First-principles data

4H-SiC, Sc substitutional on C (Sc_{C}), 4H polytype, hexagonal (h) C site, charge +3, 2 unpaired electrons, Sc relaxed off the site, like an interstitial beside a vacancy, no free-carrier scattering, 1e20 defects/cm³, averaged over directions by HSE06 (partly with r2SCAN force constants) + T-matrix and Boltzmann transport (remark: the same calculation in r2SCAN missed its lab check on dopants that give free carriers; the defect's scattering is probably a little low; leaves out scattering by the defect's spin or reorientation; from a small supercell, whose images affect the defect strongly) -> phonon thermal conductivity at 300 K with defect-induced force-constant changes but no mass difference 159 W m-1 K-1
InAs, Zn in an interstitial position (Zn_{i}), charge +2, no free-carrier scattering, 1e20 defects/cm³ by HSE06 (partly with r2SCAN force constants) + T-matrix and Boltzmann transport (remark: the same calculation in r2SCAN missed its lab check on dopants that give free carriers; the defect's scattering is probably a little low) -> 300 K lattice thermal conductivity with phonon MFPs boundary-limited to 20 nm 2.68 W m-1 K-1, 300 K lattice thermal conductivity with phonon MFPs boundary-limited to 100 nm 5.26 W m-1 K-1, 300 K lattice thermal conductivity with phonon MFPs boundary-limited to 1000 nm 10.2 W m-1 K-1